## Cr2O3 (R-3c), +2.25% uniaxial strain along [11-20]
DFT (PBEsol) results
lattice constant a: 4.852 Å
lattice constant c: 13.60 Å
density: 5.391 g/cm³
mean distance to the nearest neighbour: 1.941 Å
shortest distance from O to its first shell of neighbours: 1.940 Å
longest distance from O to its first shell of neighbours: 2.003 Å
experimental value: unstrained Cr2O3 (R-3c): a = 4.96, c = 13.584 Å; unstrained Cr2O3 (eskolaite, R-3c): density = 5.21 g/cm³ (298 K)